DFT results

| crystal | symmetry | theory | ⟨q_Bader⟩(Nd) [e] | ⟨q_Bader⟩(Te) [e] | ⟨q_Bader⟩(Br) [e] | ⟨q_Bader⟩(O) [e] |
|---|---|---|---|---|---|---|
| NdTeO3Br | No. 129 | r2SCAN+rVV10 | 2.20 | 2.30 | -0.63 | -1.29 |